Simulation summary

AuCrO2 (R-3m) by r2SCAN+U => shortest Cr–O distance 2.00 Å, shortest Au–O distance 2.08 Å
Ho₂(CO₃)(OH)₄ (P2₁/c, no. 14) by r2SCAN+rVV10 => shortest H–O distance 0.96 Å, shortest C–O distance 1.27 Å, shortest Ho–O distance 2.21 Å
Al₉Cu₃Y₂ (C2/c, no. 15) by r2SCAN => shortest Cu–Al distance 2.53 Å, shortest Y–Al distance 3.04 Å
CaLa₅Zn₆ (Cmmm, no. 65) by r2SCAN => shortest Ca–Zn distance 3.19 Å, shortest La–Zn distance 3.20 Å
Al₈Fe₄Sr (I4/mmm, no. 139) by r2SCAN => Fe–Fe nearest-neighbor distance 2.53 Å, shortest Fe–Al distance 2.56 Å, shortest Sr–Al distance 3.05 Å
BaAu2S2 (I41/amd) by r2SCAN+rVV10 => shortest Au–S distance 2.31 Å, shortest Ba–S distance 3.14 Å
K₂SnTe₄Th (P2/m, no. 10) by r2SCAN+rVV10 => shortest Th–Te distance 3.11 Å, shortest Sn–Te distance 3.19 Å, shortest K–Te distance 3.48 Å
IrLa₅Se₄ (I4/mmm, no. 139) by r2SCAN+rVV10 => shortest La–Ir distance 2.75 Å, shortest La–Se distance 3.05 Å
RhRuScY (F4̄3m, no. 216) by r2SCAN => shortest Sc–Ru distance 2.86 Å, shortest Y–Rh distance 2.86 Å
EuZn5 (P6/mmm) by r2SCAN => Zn–Zn nearest-neighbor distance 2.61 Å, shortest Eu–Zn distance 3.10 Å
RhTa₂Te₆ (C2/m, no. 12) by r2SCAN+rVV10 => shortest Rh–Te distance 2.63 Å, shortest Ta–Te distance 2.75 Å
Li₂Na₂O₄Tc (C2/m, no. 12) by r2SCAN => shortest Li–O distance 1.91 Å, shortest Tc–O distance 2.02 Å, shortest Na–O distance 2.30 Å
C₁₅Os₅Tb₁₂ (P6̄2m, no. 189) by r2SCAN => C–C nearest-neighbor distance 1.33 Å, shortest Os–C distance 1.86 Å, shortest Tb–C distance 2.40 Å
RbPHS3 (C2/m) by r2SCAN => shortest H–S distance 1.64 Å, shortest P–S distance 1.98 Å, shortest Rb–S distance 3.52 Å
BaLa₂Ru (R3m, no. 160) by r2SCAN => shortest La–Ru distance 2.85 Å, shortest Ba–La distance 4.23 Å
CaInSe₂ (P4/mmm, no. 123) by r2SCAN+rVV10 => shortest Ca–Se distance 2.93 Å, shortest In–Se distance 2.93 Å